Li3PS4 in I-42m / r²SCAN / E_form -1.10 eV/atom